## orthorhombic Zr3CP in Cmcm
PET-OMAD-S (machine-learned potential) results
formation energy from the elements: -1.16 eV per atom